Calculated properties

Formula, Case, Theory, Remark, Result
aqueous-phase [Co(C5H7O2)(OH)(H2O)3]+, "octahedral, singlet, ligand bound by 2 carbonyl O; ligand, in any protonation state: acetylacetonate", B3LYP-D4/C-PCM with no outer waters, -, shortest bond length from Co to the ligand's carbonyl O 1.858 Å; longest bond length from Co to the ligand's carbonyl O 1.863 Å; bond length from Co to hydroxide 1.844 Å; shortest bond length from Co to water 1.974 Å; longest bond length from Co to water 2.005 Å
amorphous In-Ga-Zn oxide (In:Ga:Zn = 3:2:1), "O atom (bonded to 3 In and 1 Zn; 3.06 Å from the defect) at an O vacancy holding two H (charge +2; as one H on metal and a hydroxyl; the missing O was bonded to 1 In, 1 Ga and 1 Zn; nearest metals Zn at 1.9 Å, Ga at 1.9 Å, In at 2.3 Å, Ga at 3.3 Å and In at 3.7 Å)", HSE06 on r2SCAN geometries, "such values missed their lab check; a learned potential made the glass; the sign means little, as η is near 1", quadrupole coupling C_Q of ¹⁷O 2.05 MHz
zincite (ZnO), "Se substituting for O, minimum-energy configuration at every charge state", HSE06, not checked against measurements, "relaxation volume (charge +1, Fermi level at the valence band top) 17.4 Å³; relaxation volume (charge +1, Fermi level at the conduction band bottom) 20.0 Å³; slope of the formation energy with tensile biaxial strain in the (001) plane (charge +1, Fermi level at the valence band top) -232 meV/%; slope of the formation energy with tensile strain under uniaxial stress along [100] (charge +1, Fermi level at the valence band top) -65 meV/%"
alpha-Al2O3, "Li substituting for Al, total magnetic moment 1 μB for q = -1 and 0 μB for q = -2", DD-r2SCAN, "such barriers missed their lab check, and real ones can be far lower", Marcus capture barrier (hole capture at charge -2) 0.12 eV
CuCl2(001), "reaction Cu* + 2 Cl* + 2 NH3(g) → Cu vacancy + Cu(NH2)2(g) + 2 HCl(g) at a top Cu atom (originally bonded to 4 Cl), cell area 1.67 nm²", RPBE//r2SCAN+rVV10, r2SCAN+rVV10 missed its lab check on which materials etch; a lower magnetic state may exist; its electronic state is in doubt, overall reaction energy per atom removed 2.67 eV
AlF3/α-AlF3(01-12) with one AlF3 unit added, "ligand transfer F* + CCl4 → Cl* + CFCl3, which hands Cl to the added Al atom (originally bonded to 5 F), cell area 1.92 nm²", HSE06-D3(BJ)//r2SCAN+rVV10, not checked against measurements; includes a rearrangement after desorption, desorption energy of the gaseous product -0.72 eV
amorphous-phase GeS2, "reaction Ge-S + NH3 → Ge-NH2 + H-S of one molecule with one Ge-S bond, 3 typical bonds, averaged", r2SCAN on r2SCAN+rVV10 geometries, "barely checked against measurements; a learned potential made the glass; probably about 0.2 eV too low, to judge by coupled cluster on molecules; at some sites a higher saddle may lie on the way; at some sites it includes the molecule's move from another atom, where it may react more easily", activation barrier (from the molecule's lowest state beside the bond) 1.26 eV
free-standing (001) slab of polar orthorhombic (Pca21) HfO2 with 4 cation layers, "polarization along the c axis, (1×2) surface cell, 1 O²⁻ added to the positive side and 1 removed from the negative side per 52 Å²", r2SCAN+rVV10, not checked against measurements; it may have no barrier to the lower form; only metastable, mean bond length of O bound to 2 cations (at the polarization's negative face) 2.00 Å; mean Bader charge of O bound to 2 cations (at the polarization's negative face) -1.23 e; mean bond length of O bound to 3 cations (at the polarization's negative face) 2.14 Å; mean Bader charge of O bound to 3 cations (at the polarization's negative face) -1.33 e; mean bond length of O bound to 4 cations (at the polarization's negative face) 2.21 Å; mean Bader charge of O bound to 4 cations (at the polarization's negative face) -1.36 e